formula  space group  system  functional  heat-carrier mean free path (median) [nm]  κ-weighted median phonon speed [km s⁻¹]  κ-weighted median phonon relaxation time [ps]
cubic Ti7VN8  Fm-3m  calculated at 600 K  r²SCAN  130  5.4  16
KNaReH9  Pnma  at 300 K  r²SCAN  22  1.8  13
trigonal molybdenum sulfide selenide (MoSeS)  P-3m1  calculated at 600 K  r²SCAN+rVV10  63  3.1  16
RuPSe  P21/c  at 300 K  r²SCAN  100  3.6  26
trigonal Mg2Ni2Ta2O9  P-3c1  calculated at 600 K  r²SCAN+U  30  3.3  8.4
orthorhombic SrLaON  Pmma  calculated at 300 K  r²SCAN  72  2.7  24
Y3VO6  Cmc21  at 600 K  r²SCAN+U  16  3.2  4.5
AgInGeTe4  I-4  at 600 K  r²SCAN+rVV10  26  1.5  16
tetragonal lithium ytterbium fluoride (LiYbF4)  I41/a  calculated at 300 K  r²SCAN  40  2.3  15
CdAl4As4S  R3m  at 600 K  r²SCAN  38  2.5  14
monoclinic Ba3In2(PO4)4  P21/c  calculated at 300 K  r²SCAN  22  2.4  8.2
SrCu(TeO3)2  C2/c  at 300 K  r²SCAN  14  2.0  7.1